LuBeGa (P63/mmc, no. 194) by r²SCAN -> formation energy -0.47 eV/atom
CsNa2Li(N3)4 (C2) by r²SCAN -> formation energy -0.10 eV/atom
orthorhombic indium monosulfide by r2SCAN+rVV10 -> formation energy -0.71 eV/atom; vs expt.: formation enthalpy -33 kcal/mol (298 K)
WCr3B4 (Imm2, no. 44), without spin polarization by GGA-PBE -> formation energy -0.48 eV/atom
KSnP (R3m) by r2SCAN+rVV10 -> formation energy -0.46 eV/atom
CaNb3O6 (P6322, no. 182) by GGA-PBEsol -> formation energy -2.75 eV/atom
Bi4Th3O11I2 (Cm) by r2SCAN+rVV10 -> formation energy -2.55 eV/atom
Tl2SnTe2 (P-1, no. 2), without spin polarization by r2SCAN+rVV10 -> formation energy -0.30 eV/atom